Al₂B₃N₅ in C2 | PBE (remark: doubtful: it includes the strain energy of another functional's geometry) | ΔH_f -1.0 eV atom⁻¹